Calculated properties

r2SCAN+rVV10 predicts that a Se atom (bonded to 2 H) of gaseous hydrogen selenide (H2Se) (isolated gas-phase molecule) has a Se–H bond length of 1.46 angstrom.